crystal & case & theory & remark & result \\
\hline
amorphous InGaZnO$_4$ with a surface OH concentration of 6.9 per nm² & reaction O-MoF5* + H2O → O-MoF4(OH)* + HF (co-reactant's ligand exchange; following O-H* + MoF6 → O-MoF5* + HF; the grafted Mo is bonded to one O and one OH of the surface), surface cell area 1.16 nm² & r2SCAN+rVV10 & this method missed its lab check on barriers; a higher saddle may lie on the way; one patch of a glass that a learned potential made; the saddle may be that of another motion & surface reaction barrier from the adsorbed reactant, E$_{act}$ 0.76 eV; saddle-point energy relative to the separated reactants -0.28 eV; reverse barrier from the adsorbed products 0.36 eV; overall energy barrier including desorption (largest rise from any state to a later one) 1.25 eV \\
TMS-functionalized amorphous SiO$_2$ with 2.1 O-TMS groups/nm² and 2.1 OH groups/nm² & etch step (*O)3Si(OSi(CH3)3) + HF(g) + HF(g) → (*O)2SiF(OSi(CH3)3) + *OH + HF(g) (HF breaking the Si-O back bond, with a second HF as the proton's relay), scission of the 1.66 Å bond at the Si with starting Si-O bonds of 1.60, 1.60, 1.66 and 1.66 Å, in-plane cell area 1.45 nm² & RPBE//r2SCAN+rVV10 & r2SCAN+rVV10 missed its lab check on barriers; one patch of a glass that a learned potential made; one site of one small amorphous model; the reference surface relaxed to a lower form & E(TS) − E(adsorbed reactants) 1.40 eV; relative TS energy (separated reactants = 0) 0.75 eV; reverse barrier from the adsorbed products 1.22 eV \\
hydroxylated α-phase Al$_2$O$_3$(0001) at 5.1 terminal plus 5.1 bridging OH per nm² & reaction O-H* + ZrCl4 → O-ZrCl3* + HCl (first ligand exchange), 1.37 nm² surface cell & RPBE//r2SCAN+rVV10 & r2SCAN+rVV10 missed its lab check on barriers; other bonds change too & E(TS) − E(adsorbed reactants) 1.47 eV; overall energy barrier including desorption (largest rise from any state to a subsequent one) 1.54 eV \\
clean GaN(10-10) apart from one Sc atom occupying the nearest like top-layer site not bonded to the site & reaction H* + H* → H2(g) (recombinative desorption) at two bonded surface atoms (Ga-H and N-H), surface cell area 1.32 nm² & RPBE//r2SCAN+rVV10 & r2SCAN+rVV10 missed its lab check on barriers & E$_{act}$ 2.38 eV; reverse barrier from the adsorbed products 0.89 eV \\
bare InP(110) & reaction H2O(g) → OH* + H* (dissociative adsorption; OH goes to the In atom and H to the P atom) at two top atoms that face each other across a trough (bare In and bare P), 1.47 nm² surface cell & r2SCAN+rVV10 & this method missed its lab check on barriers & E(TS) − E(adsorbed reactants) 0.88 eV; relative energy of the TS (separated reactants = 0) -0.10 eV; backward energy barrier 0.16 eV \\
vitreous ZnSnO$_3$ & reaction Zn-O + H2O → Zn-OH + H-O of one molecule with one Zn-O bond, at one 1.98 Å bond picked for a low product, with the attacked Zn bonded to 5 O, and the leaving O to 2 Zn and 2 Sn at angles of 94°, 102° and 108° to the bond & r2SCAN on r2SCAN+rVV10 geometries & barely checked against measurements; a learned potential made the glass; other bonds change too; probably about 0.2 eV too low, to judge by coupled cluster on molecules; the search is unsure in glasses with a metal; includes the molecule's move from another atom, where it may react more easily; the attacked bond doesn't fully break & energy barrier relative to the most stable pre-reaction complex at the bond 1.61 eV \\
a-Si:H supercell of composition H$_{12}$Si$_{108}$ (hydrogen atomic fraction 10%) & reaction Si-Si + CH3OH → Si-OCH3 + H-Si of one molecule with one Si-Si bond, representative site, bond length 2.36 Å, first shell of attacked Si: 4 Si, first shell of leaving Si: 4 Si at 88°, 102°, 111° to the bond & rev-vdW-DF2 on r2SCAN+rVV10 geometries & barely checked against measurements; a learned potential made the glass; probably about 0.2 eV too low, to judge by coupled cluster on molecules; the highest of 3 saddles & energy barrier relative to the most stable pre-reaction complex at the bond 2.83 eV \\
Si0.5Ge0.5(100)-(2×1), with one Cl on each dimer atom & etch step (*Ge)GeCl3 + *Ge-Cl → *Ge + *Ge + GeCl4(g) (GeCl4 leaving, with a neighbour's Cl; once the site has reacted with 2 Cl2), at a site where one Ge atom starts bonded to Cl at 2.17, Cl at 2.17, Cl at 2.18, Ge at 2.57 Å, 1.22 nm² cell & rev-vdW-DF2//r2SCAN+rVV10 & r2SCAN+rVV10 missed its lab check on barriers; a lower path may exist; includes the strain of a crowded layer; one random arrangement of the alloy & energy barrier referenced to an intermediate 0.73 eV; reverse barrier from the adsorbed products 0.82 eV \\
clean MgO(100) & etch step CCl4(g) → CCl3 (on 2 Mg) + Cl (on 2 Mg), where the CCl3 is held only through its Cl, with no bond from its C to the surface (CCl4 breaking its C-Cl bond), 1.41 nm² supercell & r2SCAN+rVV10 & not checked against measurements; the saddle may be that of another motion & E(TS) − E(adsorbed reactants) 1.42 eV; relative TS energy (separated reactants = 0) 0.88 eV; overall barrier height (largest energy of any state relative to any preceding state) 1.42 eV \\
β-Si$_3$N$_4$(0001) with respective NH$_2$ and NH surface densities of 6.0 and 6.0 nm⁻² & reaction N-H* + Mg(EtCp)2 → N-Mg(EtCp)* + EtCpH (first ligand exchange), 1.50 nm² surface cell & rev-vdW-DF2//r2SCAN+rVV10 & r2SCAN+rVV10 missed its lab check on barriers & E(TS) − E(adsorbed reactants) 1.20 eV; relative energy of the TS (separated reactants = 0) 0.49 eV; reverse barrier from the adsorbed products 0.43 eV \\
H-containing amorphous SiBCN (8 at.% H, simulated as Si$_{28}$B$_{24}$N$_{54}$C$_8$H$_{10}$) & reaction B-C + CH3OH → B-OCH3 + H-C of one molecule with one B-C bond, arithmetic mean across 3 typical bonds & r2SCAN on r2SCAN+rVV10 geometries & barely checked against measurements; the glass is a bond-switching model; this glass's gap and easiest reactions may be those of defects; probably about 0.2 eV too low, to judge by coupled cluster on molecules; many such bonds gave no path; at some sites it includes the molecule's move from another atom, where it may react more easily & energy barrier relative to the most stable pre-reaction complex at the bond 2.72 eV \\
otherwise H-covered Ge(001)-2×1 & reaction B2H6(g) → BH3* + BH3(g) (dissociative adsorption; one BH3 stays on the Ge atom) at the two atoms of one dimer (bare Ge and bare P), 2.56 nm² cell & HSE06-D3(BJ)//r2SCAN+rVV10 & r2SCAN+rVV10 missed its lab check on barriers; a lower path may exist; no saddle was found & surface reaction barrier from the adsorbed reactant, E$_{act}$ 1.65 eV \\
GaN(0001) with co-adsorbed H on surrounding sites & reaction GeH4(g) + NH2* → NH(GeH3)* + H2(g) (exchange with a surface group; the two bonds swap partners) at a surface Ga atom, 75% H coverage of the top-layer atoms, H bonded to a neighbouring Ga, lateral cell area 1.05 nm² & r2SCAN+rVV10 & not checked against measurements; the surface rearranged as it relaxed & forward barrier from an intermediate state 1.35 eV; saddle-point energy relative to the separated reactants -0.02 eV; barrier for the back reaction out of an intermediate 1.17 eV \\
OH-terminated anatase TiO$_2$(001) with 4.7 terminal OH groups per nm² & reaction O-H* + Ti(OMe)4 → O-Ti(OMe)3* + MeOH (first ligand exchange), surface cell area 1.28 nm² & RPBE//r2SCAN+rVV10 & r2SCAN+rVV10 missed its lab check on barriers; a higher saddle may lie on the way & surface reaction barrier from the adsorbed reactant, E$_{act}$ 0.37 eV; saddle-point energy relative to the separated reactants 0.81 eV; reverse barrier from the adsorbed products 0.02 eV; overall energy barrier including desorption (largest rise from any state to a later one) 0.81 eV \\
vitreous Hf$_2$Si$_2$O$_5$N$_2$ & reaction Hf-O + NH3 → Hf-NH2 + H-O of one molecule with one Hf-O bond, at one 2.24 Å bond chosen for a low-lying TS, where the attacked Hf has 6 O neighbors and the leaving O has 1 Si and 2 Hf, at 98° and 142° to the bond & rev-vdW-DF2 on r2SCAN+rVV10 geometries & barely checked against measurements; a learned potential made the glass; other bonds change too; probably about 0.2 eV too low, to judge by coupled cluster on molecules; the search is unsure in glasses with a metal; includes the molecule's move from another atom, where it may react more easily & energy barrier relative to the most stable pre-reaction complex at the bond 0.30 eV \\
Ge(110), with one H on each top Ge atom & etch step (*Ge)(*GeH)2GeF + HF(g) + H2O(g) → (*GeH)2GeF2 + *GeH + H2O(g) (HF breaking the Ge-Ge back bond, with H2O as the proton's relay), 1.36 nm² cell & RPBE//r2SCAN+rVV10 & r2SCAN+rVV10 missed its lab check on barriers; a higher saddle may lie on the way; a lower path may exist & E(TS) − E(adsorbed reactants) 2.11 eV; relative TS energy (separated reactants = 0) 1.64 eV; reverse barrier from the adsorbed products 1.04 eV \\